{"compound": "freestanding anatase (I41/amd) TiO₂ (100) slab with 8 cation layers", "system": "biaxially strained by -2%, no adsorbates", "method": "r2SCAN on r2SCAN+rVV10 geometries", "remark": "not checked against measurements; these methods wrongly put other TiO2 phases below rutile", "energy relative to the bulk rutile (P42/mnm) phase without strain [meV per cation]": 192.7, "energy of the equally strained crystal that it was cut from relative to the bulk rutile (P42/mnm) phase without strain [meV per cation]": -7.1}